Calculated properties

wurtzite aluminum nitride, oxygen–scandium defect pair (O_N–Sc_Al), ground-state structure at each charge state q | HSE06 (remark: not checked against measurements) | relaxation volume (charge 0): 7.6 Å³ | slope of the formation energy with tensile biaxial strain in the (001) plane (charge 0): -172 meV/% | slope of the formation energy with tensile strain under uniaxial stress along [100] (charge 0, minimum over orientations): -68 meV/% | slope of the formation energy with tensile strain under uniaxial stress along [100] (charge 0, maximum over orientations): -53 meV/%
cubic gallium(III) arsenide, nitrogen–tin defect pair (N_As–Sn_Ga), ground-state structure at each charge state q | DD-r2SCAN | relaxation volume (charge 0): -13.4 Å³ | slope of the formation energy with tensile biaxial strain in the (001) plane (charge 0): 72 meV/% | slope of the formation energy with tensile strain under uniaxial stress along [110] (charge 0, minimum over orientations): 9 meV/% | slope of the formation energy with tensile strain under uniaxial stress along [110] (charge 0, maximum over orientations): 62 meV/%
titanium disilicide (TiSi2) (space group Fddd), S on Si's site near Si on Ti's site, axes labelled so that c > b > a | r²SCAN | relaxation volume (192-site supercell): 3.0 Å³ | distance from the defect atom to the nearest Ti atom: 2.41 Å | Bader charge of the S defect atom: -1.10 e
zinc-blende indium(III) phosphide, nitrogen–vacancy defect pair (N_P–V_P), ground-state structure at each charge state q | DD-r2SCAN | relaxation volume (charge -1, Fermi level at the valence band top): -48.0 Å³ | relaxation volume (charge -1, Fermi level at the conduction band bottom): -62.0 Å³ | slope of the formation energy with tensile biaxial strain in the (001) plane (charge -1, Fermi level at the valence band top, minimum over orientations): 104 meV/% | slope of the formation energy with tensile biaxial strain in the (001) plane (charge -1, Fermi level at the valence band top, maximum over orientations): 354 meV/% | slope of the formation energy with tensile strain under uniaxial stress along [110] (charge -1, Fermi level at the valence band top, minimum over orientations): 44 meV/% | slope of the formation energy with tensile strain under uniaxial stress along [110] (charge -1, Fermi level at the valence band top, maximum over orientations): 177 meV/%
HZO (HfZrO4) (space group Pc), lanthanum–tantalum defect pair (La_Zr–Ta_Hf), ordered alloy, ground-state structure in each charge state | DD-r2SCAN (remark: not checked against measurements) | relaxation volume (charge 0): 10.1 Å³ | slope of the formation energy with tensile biaxial strain in the (001) plane (charge 0): -199 meV/% | slope of the formation energy with tensile strain under uniaxial stress along [100] (charge 0): -57 meV/%
ruthenium aluminide (RuAl) (space group Pm-3m), iodine interstitial (I_i), another low site, I takes a site of Al and pushes that atom out, I next to 7 Ru and 5 Al, host Al/Ru displaced off the lattice sites, 0.13 Å from the nearest ideal Al site | r²SCAN (remark: rough, from a coarse k-mesh) | relaxation volume: 33.8 Å³
4H-SiC (space group P63mc), Sc on Si's site next to a vacancy of C, in its lowest form at each charge | DD-r2SCAN (remark: not checked against measurements) | relaxation volume (charge 0): 5.0 Å³ | slope of the formation energy with tensile biaxial strain in the (001) plane (charge 0): -94 meV/% | slope of the formation energy with tensile strain under uniaxial stress along [100] (charge 0, minimum over orientations): -70 meV/% | slope of the formation energy with tensile strain under uniaxial stress along [100] (charge 0, maximum over orientations): 28 meV/%
monoclinic hafnia (space group P2_1/c), nitrogen–tantalum defect pair (N_O–Ta_Hf), ground-state structure at each charge state q | HSE06 (remark: not checked against measurements) | relaxation volume (charge -1, Fermi level at the valence band top): 0.2 Å³ | relaxation volume (charge -1, Fermi level at the conduction band bottom): 0.2 Å³
zinc-blende aluminum arsenide (space group F-43m), tellurium-for-arsenic substitution (Te_As), ground-state structure at each charge state q | DD-r2SCAN (remark: not checked against measurements) | relaxation volume (charge +1, Fermi level at the valence band top): 11.3 Å³ | relaxation volume (charge +1, Fermi level at the conduction band bottom): 8.4 Å³ | slope of the formation energy with tensile biaxial strain in the (001) plane (charge +1, Fermi level at the valence band top): -58 meV/% | slope of the formation energy with tensile strain under uniaxial stress along [110] (charge +1, Fermi level at the valence band top): -28 meV/%
bixbyite indium(III) oxide, hafnium–fluorine defect pair (Hf_In–F_i), ground-state structure at each charge state q | DD-r2SCAN (remark: not checked against measurements) | relaxation volume (charge 0): 4.6 Å³ | slope of the formation energy with tensile biaxial strain in the (001) plane (charge 0, minimum over orientations): -58 meV/% | slope of the formation energy with tensile biaxial strain in the (001) plane (charge 0, maximum over orientations): -49 meV/% | slope of the formation energy with tensile strain under uniaxial stress along [110] (charge 0, minimum over orientations): -44 meV/% | slope of the formation energy with tensile strain under uniaxial stress along [110] (charge 0, maximum over orientations): 3 meV/%
rock-salt TaC (space group Fm-3m), Li on Ta's site | RPBE (remark: not checked against measurements) | relaxation volume: -1.8 Å³ | slope of the formation energy with tensile biaxial strain in the (001) plane: 58 meV/% | slope of the formation energy with tensile strain under uniaxial stress along [100]: 25 meV/%
rutile stannic oxide, fluorine–gallium defect pair (F_O–Ga_Sn), ground-state structure at each charge state q | HSEsol (remark: not checked against measurements) | relaxation volume (charge +1, Fermi level at the valence band top): -2.8 Å³ | relaxation volume (charge +1, Fermi level at the conduction band bottom): 5.8 Å³
Ru2Al3 (space group I4/mmm), interstitial C next to a vacancy of Ru | r²SCAN (remark: only metastable, as the same atoms are lower as a pair) | relaxation volume (245-site supercell): 6.4 Å³ | distance from the defect atom to the nearest Al atom: 1.88 Å | distance from the C defect atom to the center of the vacant site: 2.88 Å | Bader charge of the C defect atom: -2.64 e
wurtzite gallium(III) nitride (space group P6_3mc), osmium-for-gallium substitution (Os_Ga), ground-state structure at each charge state q | HSE06 (remark: not checked against measurements) | relaxation volume (charge +2, Fermi level at the valence band top): 5.1 Å³ | relaxation volume (charge +2, Fermi level at the conduction band bottom): 17.3 Å³ | slope of the formation energy with tensile biaxial strain in the (001) plane (charge +2, Fermi level at the valence band top): -171 meV/% | slope of the formation energy with tensile strain under uniaxial stress along [100] (charge +2, Fermi level at the valence band top, minimum over orientations): -63 meV/% | slope of the formation energy with tensile strain under uniaxial stress along [100] (charge +2, Fermi level at the valence band top, maximum over orientations): -55 meV/%
zinc-blende GaP (space group F-43m), interstitial Pd, in the lowest form on its migration path | PBEsol (remark: not checked against measurements) | relaxation volume (charge 0): 9.5 Å³
molybdenum mononitride (MoN) (space group Pnma), Cl bound to the N vacancy, Cl adjacent to 6 Mo and 7 N | r²SCAN (remark: rough, from a coarse k-mesh) | relaxation volume: 10.3 Å³
wurtzite BeO (space group P63mc), Cl on O's site next to a vacancy of O, in the lowest form on its migration path | HSE06 (remark: the pair may not be bound; a rival form or path lies close; not checked against measurements) | relaxation volume (charge +3, Fermi level at the valence band top): 18.2 Å³ | relaxation volume (charge +3, Fermi level at the conduction band bottom): 42.2 Å³
cobalt monosilicide (CoSi) (space group P2_13), single additional P atom, on a Si site, having kicked out the Si atom | r²SCAN | relaxation volume (216-site supercell): 20.2 Å³ | distance from the defect atom to the nearest Co atom: 1.96 Å | Bader charge of the P defect atom: -0.40 e
diamond cubic silicon (space group Fd-3m), zinc–zinc defect pair (Zn_Si–Zn_Si), ground-state structure at each charge state q | DD-r2SCAN (remark: the spin is unsure) | relaxation volume (charge 0): 5.2 Å³ | slope of the formation energy with tensile biaxial strain in the (001) plane (charge 0): -41 meV/% | slope of the formation energy with tensile strain under uniaxial stress along [110] (charge 0, minimum over orientations): -52 meV/% | slope of the formation energy with tensile strain under uniaxial stress along [110] (charge 0, maximum over orientations): 14 meV/%
alpha-quartz silicon dioxide (space group P3_221), boron–magnesium defect pair (B_Si–Mg_Si), ground-state structure at each charge state q | DD-r2SCAN (remark: not checked against measurements) | relaxation volume (charge 0): -0.8 Å³
niobium monocarbide (NbC) (space group Fm-3m), fluorine interstitial (F_i), most stable configuration, F on the site of a displaced C atom, 6 Nb and 4 C neighboring F, host C left off lattice positions | r²SCAN (remark: rough, from a coarse k-mesh) | relaxation volume: 11.8 Å³
beta-silicon nitride, silicon–silicon defect pair (Si_N–Si_N), ground-state structure at each charge state q | r²SCAN (remark: the pair may not be bound; not checked against measurements) | relaxation volume (charge +2, Fermi level at the valence band top): 32.6 Å³ | relaxation volume (charge +2, Fermi level at the conduction band bottom): 37.2 Å³ | slope of the formation energy with tensile biaxial strain in the (001) plane (charge +2, Fermi level at the valence band top): -1341 meV/% | slope of the formation energy with tensile strain under uniaxial stress along [100] (charge +2, Fermi level at the valence band top): -387 meV/%
zircon-type hafnium orthosilicate, nitrogen–phosphorus defect pair (N_O–P_Si), ground-state structure at each charge state q | r²SCAN (remark: not checked against measurements) | relaxation volume (charge 0): -0.6 Å³ | slope of the formation energy with tensile biaxial strain in the (001) plane (charge 0): -20 meV/% | slope of the formation energy with tensile strain under uniaxial stress along [100] (charge 0, minimum over orientations): -12 meV/% | slope of the formation energy with tensile strain under uniaxial stress along [100] (charge 0, maximum over orientations): -7 meV/%
θ-aluminum oxide (space group C2/m), carbon–vacancy defect pair (C_O–V_O), in the lowest-energy configuration along its migration path | PBEsol (remark: a rival form or path lies close; not checked against measurements) | relaxation volume (charge -2, Fermi level at the valence band top): 8.4 Å³ | relaxation volume (charge -2, Fermi level at the conduction band bottom): -6.0 Å³